Simulation summary

Calculations on the gas-phase dissociative ionization e⁻ + Se(vinyl) → Se + C2H3⁺ + 2 e⁻ with CCSD(T)//ωB97X-D3(BJ) (remark: not checked against measurements) yield a thermochemical reaction threshold ΔE(0 K) of 11.75 eV.
With ωB97M-V/SMD//B3LYP-D4, we obtain for the second transition state in the aqueous oxidation of the Si-Si bond of Si(OSiH3)3-SiH3 (a cluster model of silicon under its native oxide) by peracetic acid (3 further explicit waters, etchant at 1 mol/L, multistep oxidation; at this point: Si-O forms, Si-Si breaks, O-O breaks and 2 H transfers) a Wiberg bond index of the Si–Si bond to the leaving group of 0.71, a charge of the central Si in Knizia's intrinsic atomic orbital scheme of 1.56 e and an IAO partial charge of the leaving silicon atom of 0.32 e.
With r²SCAN-D4//ωB97X-D3(BJ), we obtain for gaseous Mo(EtCp)(CO)2 (name: dicarbonyl(ethylcyclopentadienyl)molybdenum) an Eel(quartet) − Eel(doublet) of 0.25 eV.
With HSE06 hybrid DFT, we obtain for H at an interstitial site adjacent to H at an interstitial site in monoclinic HfO2 (space group P2_1/c) (charge +1, spin 1/2, about C1 symmetry, nucleus: Hf with 7 O at 2.06 to 2.25 Å, 3.2 Å from the atom with the most spin) (remark: hardly checked against measurements for such a metal; this charge is never the stable one; the orbital term is left out, and may be large; the isotropic part lacks core polarization) a smallest-magnitude principal value of the ¹⁷⁷Hf hyperfine tensor of -8.26 MHz, an intermediate-magnitude principal value of the ¹⁷⁷Hf hyperfine tensor of -23.6 MHz and a largest-magnitude principal value of the ¹⁷⁷Hf hyperfine tensor of -25.9 MHz.
With collision-limit rate theory on ωB97M-V//ωB97X-D3(BJ), we obtain for the gas-phase protolysis ScCl3 + (CH3)3CNH2 → Sc((CH3)3CNH)Cl2 + HCl (remark: this method missed its lab check on rates; no saddle was found, and the real rate may be far lower; the pair may be trapped as a complex) a log10 per-collision reaction probability (upper bound, 100 °C, high-pressure limit) of -13.0, a log10 per-collision reaction probability (upper bound, 200 °C, high-pressure limit) of -10.6, a log10 per-collision reaction probability (upper bound, 300 °C, high-pressure limit) of -8.9 and a log10 per-collision reaction probability (upper bound, 400 °C, high-pressure limit) of -7.8.
With a mean-field microkinetic model on rev-vdW-DF2 (worse than guessing on published processes), we obtain for the thermal ALD cycle NbBr5 → purge → Si3H8 → purge for NbSi2 on the Si-terminated (10-12) surface of NbSi2 (doses: 10 Pa for 2 s then 100 Pa for 10 s, with 5 s purges) (remark: this model missed its lab check; some by-products' volatility is assumed; whether it grows is reversed if a metal atom can join or leave the film with one halogen; saturation is unsure, as dense layers rebuild the surface; etching; that may be false, as this functional puts deposition too far uphill; the amount may depend on the film's assumed reach) a net Nb gain per ALD cycle at a substrate temperature of 200 °C of -1.7 atoms/nm², a net Si gain per ALD cycle at a substrate temperature of 200 °C of -3.4 atoms/nm², a net Nb gain per ALD cycle at a substrate temperature of 300 °C of -5.0 atoms/nm², a net Si gain per ALD cycle at a substrate temperature of 300 °C of -10 atoms/nm², a net Nb gain per ALD cycle at a substrate temperature of 400 °C of -5.0 atoms/nm² and a net Si gain per ALD cycle at a substrate temperature of 400 °C of -10 atoms/nm².
Calculations on the reaction WOCl4 → WOCl3* + Cl* at a full inhibitor layer of butanethiol (bound by BuSH → C4H9* + S* + ½ H2; 2.7 per nm²), less one molecule per cell, on clean W(110) (surface cell area 1.48 nm², p = 10 Pa) with transition-state theory on rev-vdW-DF2//r²SCAN+rVV10 (remark: not checked against measurements; an unconfirmed saddle; the product can fall back, so it assumes a further step that takes 1 s; with estimated vibrations) yield a log10 of the site-normalized net reaction rate in s⁻¹ at 250 °C, with competing channels neglected of 2.9, a log10 of the site-normalized net reaction rate in s⁻¹ at 400 °C, with competing channels neglected of 2.2 and a log10 of the site-normalized net reaction rate in s⁻¹ at 550 °C, with competing channels neglected of 1.8.
With HSE06-D3(BJ)//r²SCAN+rVV10, we obtain for the etch step (*Si)SiH2Cl + H(g) → *Si• + SiH3Cl(g) (H• breaking the last Si-Si back bond) on mono-H-terminated Si(111), one H per top-layer Si (1.15 nm² slab cell) (remark: this method missed its lab check on barriers; no saddle was found; semilocal DFT tends to lower or remove radicals' barriers) an overall energy barrier, desorption included (largest energy rise from any state to any later state) of 0.38 eV.
Calculations on bismuth-doped Si3Ge (P-4m2) with [Bi_Ge] = 1.5×10²¹ cm⁻³ (12.5% of that sublattice) (ordered alloy, neutral dopants in a periodic supercell, undoped r2SCAN lattice parameters, without SOC) with HSE06 on r²SCAN geometries (remark: not checked against measurements; the sampled k-points may miss some valleys) yield an electron Fermi energy (EF − Ec) with the donors replaced by host atoms and their electrons compensated by jellium of 0.549 eV.
Calculations on one HF molecule in amorphous silicon oxycarbide with 9% C and no H (modelled as Si42C10O64) (at one cell's lowest site, centred 2.51 Å from the nearest atom of the undisturbed glass, closest contact H to O 1.59 Å, at rest) with r²SCAN+rVV10 (remark: the glass is a bond-switching model; for the intact gas, which may also react with the glass) yield a highest harmonic frequency from the guest-only partial Hessian of 3280 cm⁻¹, a 2nd largest harmonic wavenumber of the guest species with the host immobilized of 930 cm⁻¹, a 3rd highest harmonic frequency of the guest (host atoms fixed) of 740 cm⁻¹, a 4th highest harmonic normal-mode frequency of the gas species with the glass network fixed of 220 cm⁻¹, a 5th highest harmonic normal-mode frequency of the gas species with the glass network fixed of 120 cm⁻¹ and a 6th highest harmonic normal-mode frequency of the gas species with the glass network fixed of 100 cm⁻¹.
Calculations on a Cl atom (bonded to 3 Mo of the surface) of reacted SiCl4 (split into Cl3Si (on O) and Cl (on Mo)) on Mo(110) slab with a p(2×1) array of O adatoms in threefold-coordinated hollows (½ monolayer) (at a coverage of 0.89/nm²) with RPBE ΔSCF on r²SCAN+rVV10 geometries (remark: not checked against measurements; other products may be lower) yield a chemical shift of the chlorine 2p3/2 binding energy relative to chlorine bonded to silicon in SiCl4 vapour, corrected by adding the work function of the adsorbate-free surface of -2.58 eV.
With r²SCAN+rVV10, we obtain for W single atom on pristine InSe monolayer, free-standing (remark: not checked against measurements) an Eb for penetration through the sheet, from the most stable site of 2.54 eV.
Calculations on a Zn atom (neighbours O at 1.90, 1.94 and 1.98 Å; nearest metal In at 2.93 Å; 2.08 Å from the defect) at an O vacancy (charge +1; the missing O was bonded to 1 Ga and 3 Zn; nearest metals Ga at 1.9 Å, Zn at 2.1 Å, Zn at 2.8 Å, Zn at 3.1 Å and Ga at 3.3 Å) in InGaZnO4 quenched into the amorphous state at 3 K ps⁻¹ with LAK on r²SCAN geometries (remark: not checked against measurements; a learned potential made the glass; it may ionize in a larger cell; the isotropic part lacks core polarization; this form is never the stable one in HSE06) yield an isotropic part of the ⁶⁷Zn hyperfine interaction of 31.0 MHz, a principal ⁶⁷Zn hyperfine coupling constant of smallest magnitude of 27.0 MHz, a zinc-67 principal hyperfine parameter A of intermediate magnitude of 29.9 MHz and a largest-magnitude principal value of the ⁶⁷Zn hyperfine tensor of 36.1 MHz.
With RPBE, we obtain for a 3-atom Pd cluster on Cu(100) (lowest form found, unreacted with the surface) (remark: the same calculation in r2SCAN+rVV10 missed its lab check) a per-atom dissociation energy of the supported cluster into isolated adatoms of 0.13 eV, a ΔE for detaching one adatom to infinite separation on the surface of 0.23 eV and an Eb = (E_slab + n E_atom − E_cluster/slab)/n of 3.00 eV.
Calculations on a C dopant on a Si site adjacent to a C dopant on a Si site in beta-Si3N4 (q = +1, S = 1/2, approximate Cs symmetry) with PBEsol on HSE06 geometries yield a combined contribution of all carbon atoms to the net spin magnetisation of -0.01 electrons, a combined contribution of all nitrogen atoms to the net spin magnetisation of 0.98 electrons and a combined contribution of all silicon atoms to the net spin magnetisation of 0.02 electrons.
Calculations on 4-atom Ru nanocluster on bare Si-Co-Si-terminated CoSi2(111) (lowest-energy geometry found, no chemical reaction with the support) with r²SCAN+rVV10 (remark: this method missed its lab check; the flat form isn't level) yield a per-atom dissociation energy of the supported cluster into isolated adatoms of -0.40 eV, a formation energy per atom relative to the bulk metal of 0.13 eV and an Eb = (E_slab + n E_atom − E_cluster/slab)/n of 6.54 eV.
Calculations on a surface Zr atom (bonded to 6 O, and to Cl of the adsorbate; 1.1 Å below the adsorbate-free surface's top heavy atom) beside the adsorbed product of the step O-H* + HfCl4 → O-HfCl3* + HCl on hydroxylated monoclinic ZrO2(001), with 7.5 bridging OH per nm² (coverage 0.93 per nm²) with r²SCAN ΔSCF on r²SCAN+rVV10 geometries (remark: its lab check passed, but had no case like this; the product may have lower forms; less sure for a transition metal in a compound) yield a XPS chemical shift of Zr 3d5/2 from the substrate component of -0.05 eV, a Zr 3d5/2 CLS in the initial-state approximation, relative to the substrate peak of -0.18 eV and a Zr 3d5/2 final-state shift vs. the substrate line of 0.13 eV.
With rev-vdW-DF2, we obtain for N on S's site in free-standing monolayer MoS2 (2H) under 2% biaxial tension a most stable charge state for EF at midgap of 0.00 e.
Calculations on heavily B-doped diamond (Fd-3m, doping concentration 2.8 × 10²¹ cm⁻³, 1.56% of C lattice sites) (neutral dopants arranged periodically, fixed undoped r2SCAN cell, without spin-orbit interaction) with LAK on r²SCAN geometries (remark: the same calculation in HSE06 missed its lab check) yield a hole conductivity effective mass of 0.525 mₑ and an unscreened plasma frequency of 2.70 eV.
Calculations on a Fe dopant on a Si site in 4H-SiC (4H polytype, charge +2, spin 1, on the hexagonal site of Si, about C3v symmetry, nucleus: Fe with 4 C at 1.91 Å, part of the defect and with the most spin) with DD-PBE0 on HSE06 geometries (remark: transition-metal guests' couplings missed their lab check; may be spin-contaminated; the orbital term is left out, and may be large) yield an isotropic ⁵⁷Fe hyperfine coupling constant A_iso of -8.40 MHz and a ⁵⁷Fe dipolar hyperfine parameter A_dip (A∥ = A_iso + 2A_dip) of 0.02 MHz.
With r²SCAN+rVV10, we obtain for polar orthorhombic (Pca21) HfO2 with N on 3.12% of the anion sites and compensating vacancies on 1.56% of the O sites (+2% biaxially strained single-domain (001) film, Hf32O61N2 cell, axes 1 and 3 along the long axis and the fluorite-referenced polarization, respectively) a clamped-ion piezoelectric constant e33 of 0.55 C m⁻², an internal-strain term of e33 of -2.25 C m⁻² and a C33 (clamped-ion) of 436 GPa.
Calculations on the reaction [C5H14NSi]* + SiH(NMe2)3 → NMe2* + [C5H14NSi]SiH(NMe2)2* (SiH(NMe2)3 = tris(dimethylamino)silane) at a full inhibitor layer of (dimethylamino)trimethylsilane (bound by SiMe3(NMe2) → SiC5H14N* + ½ H2; 1.9 per nm²) on bare Ru(0001) (1.57 nm² cell, gas at 10 Pa) with transition-state theory on rev-vdW-DF2//r²SCAN+rVV10 (remark: not checked against measurements; from a constrained structure, not a true saddle; the final products' energy is unknown; with estimated vibrations) yield a log10 of the site-normalized net reaction rate in s⁻¹ at 150 °C, with competing channels neglected of -50.5, a log10 of the site-normalized net reaction rate in s⁻¹ at 250 °C, with competing channels neglected of -41.6 and a log10 of the site-normalized net reaction rate in s⁻¹ at 350 °C, with competing channels neglected of -35.6.
With HSE06 hybrid DFT, we obtain for polar orthorhombic (Pca21) HfO2 with Gd on 6.25% of the cation sites and Ta on 6.25% of the cation sites (fully relaxed, single Hf28Gd2Ta2O64 SQS) (remark: not checked against measurements) a Hill-averaged bulk modulus of 212 GPa and an arithmetic mean of the Voigt and Reuss shear moduli of 113 GPa.
With RPBE//rev-vdW-DF2, we obtain for the reaction Rh(acac)(cod)* → Rh(cod)* + acac* on Rh(111) precovered with 10.2 H per nm² (1.57 nm² cell, acac: acetylacetonate, cod: 1,5-cyclooctadiene) (remark: DFT didn't follow the whole path; the reactant is unbound in this method, so this means little) an intrinsic activation energy of the surface step, from the adsorbed reactant of 0.38 eV.